Simulation summary

compound; system; theory; remark; switching barrier Eb [meV per formula unit]
polar orthorhombic Pca21 phase of HfO2 in which lanthanum replaces 6.25% of the cations, filling consecutive cation planes normal to c one at a time, and 1.56% of the oxygen atoms are removed for charge balance; mechanically free, Hf30La2O63 cell, lowest of the unconstrained pathways found for reversing the polarization of 32 formula units; DFT-PBEsol; not checked against measurements; 43.7
polar orthorhombic (Pca21) ZrO2 with Al on 6.25% of the cation sites and compensating vacancies on 1.56% of the O sites; (111) film biaxially strained by 0%, one Zr30Al2O63 SQS, P reversal in 32 f.u., lowest path found, path unconstrained; r²SCAN+rVV10; not checked against measurements; 23.1